DFT results

According to LAK on r2SCAN geometries, an In atom (bonded to 6 O; 3.69 Å from the defect) at an O vacancy holding two H (charge 0; as two H on metals; the missing O was bonded to 2 In and 1 Ga; nearest metals In at 1.8 Å, Ga at 2.0 Å, In at 2.9 Å, Zn at 3.1 Å and In at 3.3 Å) in amorphous mixed oxide of indium, gallium and zinc in the atomic proportions 3:1:1 (remark: such values missed their lab check, which had only other elements; a learned potential made the glass; includes a lasting rearrangement of the glass) has a quadrupole coupling C_Q of ¹¹⁵In of 247 MHz.

According to LAK on r2SCAN geometries, an In atom (with a share of the trapped electrons; neighbours O at 2.16, 2.18, 2.19, 2.25 and 2.53 Å; nearest metal In at 2.85 Å; 3.92 Å from the defect) at interstitial H (charge -1; as a hydroxyl; nearest metals In at 2.6 Å, In at 2.7 Å, In at 2.8 Å, In at 3.5 Å and In at 3.6 Å) in amorphous-phase In2O3 (remark: such values missed their lab check, which had only other elements; a learned potential made the glass; the structure isn't a minimum in HSE06; it may ionize in a larger cell; metals trap two of the electrons, and in HSE06 such forms are almost never as stable as charge +1; includes a lasting rearrangement of the glass) has a quadrupole coupling C_Q of ¹¹⁵In of -160 MHz and a field-gradient asymmetry η of 0.77.

At the r2SCAN meta-GGA level, an In atom (bonded to 6 O; 3.60 Å from the defect) at an O vacancy (charge 0; the missing O was bonded to 1 In and 2 Ga; nearest metals Ga at 1.1 Å, Ga at 1.7 Å, In at 2.6 Å, In at 3.0 Å and Zn at 3.3 Å) in amorphous In-Ga-Zn oxide (In:Ga:Zn = 2:1:1) (remark: such values missed their lab check, which had only other elements; a learned potential made the glass) shows a quadrupole coupling C_Q of ¹¹⁵In of -168 MHz and a field-gradient asymmetry η of 0.75.

According to HSE06 on r2SCAN geometries, an In atom (neighbours O at 2.07, 2.09, 2.13, 2.16 and 2.17 Å; nearest metal Zn at 3.21 Å; 2.67 Å from the defect) at interstitial H (charge +1; as a hydroxyl; nearest metals In at 2.7 Å, In at 2.7 Å, In at 2.9 Å, Zn at 3.1 Å and In at 3.1 Å) in amorphous mixed oxide of indium, gallium and zinc in the atomic proportions 10:1:1 (remark: such values missed their lab check, which had only other elements; a learned potential made the glass; the sign means little, as η is near 1) has a quadrupole coupling C_Q of ¹¹⁵In of -62 MHz and a field-gradient asymmetry η of 0.95.

At the r2SCAN meta-GGA level, an In atom (bonded to 6 O; 3.89 Å from the defect) at an O vacancy with one H 3.2 Å away (charge -1; as H on metal; the missing O was bonded to 2 In, 1 Ga and 1 Zn; the metals nearest to the vacant site are Ga at 1.5 Å, In at 1.9 Å, In at 2.1 Å, Ga at 3.7 Å and In at 3.8 Å) in amorphous mixed oxide of indium, gallium and zinc in the atomic proportions 4:1:1 (remark: such values missed their lab check, which had only other elements; a learned potential made the glass; it may ionize in a larger cell; metals trap two of the electrons, and in HSE06 such forms are almost never as stable as charge +1; includes a lasting rearrangement of the glass) shows a quadrupole coupling C_Q of ¹¹⁵In of 195 MHz and a field-gradient asymmetry η of 0.58.

At the LAK on r2SCAN geometries level, an In atom (bonded to 5 O; 3.98 Å from the defect) at an O vacancy (charge +2; the missing O was bonded to 3 In and 1 Ga; nearest metals Ga at 2.0 Å, In at 2.3 Å, In at 2.7 Å, In at 2.8 Å and In at 3.1 Å) in amorphous In-Ga mixed oxide with a molar In-to-Ga ratio of 3:1 (remark: such values missed their lab check, which had only other elements; a learned potential made the glass; the sign means little, as η is near 1) shows a quadrupole coupling C_Q of ¹¹⁵In of -132 MHz.

At the r2SCAN meta-GGA level, an In atom (bonded to 5 O; 3.87 Å from the defect) at interstitial H (charge +1; as a hydroxyl; nearest metals Zn at 2.4 Å, In at 2.5 Å, Zn at 2.7 Å, In at 2.8 Å and Ga at 2.8 Å) in amorphous mixed oxide of indium, gallium and zinc in the atomic proportions 3:1:2 (remark: such values missed their lab check, which had only other elements; a learned potential made the glass) shows a quadrupole coupling C_Q of ¹¹⁵In of -124 MHz and a field-gradient asymmetry η of 0.56.

According to HSE06 on r2SCAN geometries, an In atom (bonded to 6 O; 3.91 Å from the defect) at an O vacancy holding one H (charge +1; as H on metal; the missing O was bonded to 2 In, 1 Ga and 1 Zn; nearest metals Ga at 1.7 Å, In at 2.2 Å, In at 2.5 Å, Zn at 2.5 Å and Ga at 3.2 Å) in amorphous mixed oxide of indium, gallium and zinc in the atomic proportions 2:1:3 (remark: such values missed their lab check, which had only other elements; a learned potential made the glass; the sign means little, as η is near 1) has a quadrupole coupling C_Q of ¹¹⁵In of -162 MHz.

At the LAK on r2SCAN geometries level, an In atom (bonded to 5 O; 3.98 Å from the defect) at an O vacancy holding one H (charge +1; as H on metal; the missing O was bonded to 1 In and 2 Ga; nearest metals Ga at 1.7 Å, Ga at 1.8 Å, In at 2.6 Å, Ga at 3.3 Å and In at 3.7 Å) in amorphous In-Ga oxide (In:Ga = 1:5) (remark: such values missed their lab check, which had only other elements; a learned potential made the glass) shows a quadrupole coupling C_Q of ¹¹⁵In of 188 MHz.

At the r2SCAN meta-GGA level, an In atom (bonded to 5 O; 3.20 Å from the defect) at interstitial H (charge -1; as a hydroxyl; nearest metals Ga at 2.3 Å, Ga at 2.6 Å, Zn at 2.6 Å, Ga at 2.7 Å and In at 2.9 Å) in amorphous mixed oxide of indium, gallium and zinc in the atomic proportions 3:2:1 (remark: such values missed their lab check, which had only other elements; a learned potential made the glass; it may ionize in a larger cell; metals trap two of the electrons, and in HSE06 such forms are almost never as stable as charge +1) shows a quadrupole coupling C_Q of ¹¹⁵In of 129 MHz and a field-gradient asymmetry η of 0.66.

According to r2SCAN meta-GGA, an In atom (bonded to 6 O; 2.25 Å from the defect) at an O vacancy with one H 3.9 Å away (charge -1; as H on metal; the missing O was bonded to 1 In, 2 Ga and 1 Zn; the metals nearest to the vacant site are Ga at 1.8 Å, In at 2.0 Å, In at 2.2 Å, Zn at 2.5 Å and In at 3.2 Å) in amorphous In-Ga-Zn oxide (In:Ga:Zn = 1:2:1) (remark: such values missed their lab check, which had only other elements; a learned potential made the glass; the structure isn't a minimum in HSE06; metals trap two of the electrons, and in HSE06 such forms are almost never as stable as charge +1) has a quadrupole coupling C_Q of ¹¹⁵In of -132 MHz and a field-gradient asymmetry η of 0.53.

According to HSE06 on r2SCAN geometries, an In atom (bonded to 6 O; 3.76 Å from the defect) at an O vacancy with one H 2.6 Å away (charge -1; as H on metal; the missing O was bonded to 3 In and 1 Ga; the metals nearest to the vacant site are In at 1.7 Å, Ga at 2.2 Å, In at 2.2 Å, Ga at 2.5 Å and Ga at 3.5 Å) in amorphous In-Ga mixed oxide with a molar In-to-Ga ratio of 2:1 (remark: such values missed their lab check, which had only other elements; a learned potential made the glass; metals trap two of the electrons, and in HSE06 such forms are almost never as stable as charge +1) has a quadrupole coupling C_Q of ¹¹⁵In of 67 MHz.